DFT results

Compound  Symmetry  Case  Method  Remark  Result
Zn3TeO6  R3  neutral Te vacancy, 40-atom cell  PBEsol  -  net spin magnetization integrated over the cell 6 μ_B; maximum site-projected spin moment 0.521 μ_B
Ru3NiPt2Al6  Cmmm  -  MACE-MPA-0 (machine-learned potential)  -  V/N 13.6 A^3/atom
Mg4CdSeTe4  R-3m  -  r²SCAN  -  lattice constant a 4.164 Å; c lattice constant 51.04 Å
GaAl2As3 (gallium aluminum arsenide)  P3m1  neutral Vac_Al (site 2 of 2), 24-site supercell  WC  -  computed widest band gap in the vicinity of the Fermi level 0.910 eV; computed energy gap between occupied and unoccupied states 0.000 eV
CoCuAl2  P4/mmm  (110) surface, 12.2 Å film  PBEsol  doubtful: it includes the strain energy of another functional's geometry  specific surface energy 1.81 J m⁻²
NiTi  P21/m  (010) surface, 11.9 Å film  PBE  -  work function φ 4.26 eV
cubic perovskite BaMoO3  Pm-3m  neutral Mo vacancy, 35-atom cell, from the pure elements  r²SCAN  -  E_f 1.04 eV
cubic SnSrO3  Pm-3m  -  PBEsol  -  incompressibility 157 GPa